## Nb2Rh5Pt5 (C2/m)
HISS results
D(E) averaged from about 0.4 eV below to about 0.4 eV above E_F: 0.547 states/eV per atom

## AsSbSe2U2 (P21/m, monoclinic), (010) surface plane, 8.0 Å thick
MACE-MPA-0 (machine-learned potential) results
surface formation energy: 0.86 J m⁻²

## MoTa7 (Cmmm, orthorhombic)
PBEsol results
D(E) averaged from about 0.4 eV below to about 0.4 eV above E_F: 1.200 states/eV per atom

## Ti4GaSiC2 (P-6m2), Hg substituting for Ga, 1 in 4
PET-MAD-S 1.6 (machine-learned potential) results
substitutional energy: 0.82 eV

## AlBiS2 (P2/c), (010) surface, 10.5 Å film
r²SCAN+SOC results
D(E) averaged from about 0.2 eV below to about 0.2 eV above E_F: 0.118 states/eV per atom

## Co3Fe2Pd3 (P-4m2, tetragonal), neutral palladium vacancy defect (Vac_{Pd}) (next to 4 Co, 4 Fe and 4 Pd), 32-atom cell, μ_i = μ_i(pure element)
PBEsol results
energy of formation: 2.00 eV

## Ti2PdSi2 (P4/mbm)
PBEsol results
formation enthalpy: -0.87 eV atom⁻¹

## MoSSe7W2Zr (Pm, monoclinic)
LDA results
remark: doubtful: it includes the strain energy of another functional's geometry
formation enthalpy: -0.75 eV atom⁻¹